Simulation summary

r2SCAN+rVV10 predicts that GeH4 on CH3-passivated amorphous SiO2 with 4.1 Si-bound CH3 groups per square nanometre (0.69 intact molecules per nm²) (remark: one small patch, and a learned potential made the glass) has a shortest nonbonded distance from adsorbate Ge to surface O of 3.39 Å and a largest change in Ge-H bond length on adsorption of 0.005 Å.